DFT results

We ran r2SCAN+rVV10 on the rhombohedral Sb(0001)/cubic TbHg(110) interface and found that its work of separation is 1.18 J/m², its shortest distance across is 2.84 Å and its contact potential is 0.372 eV.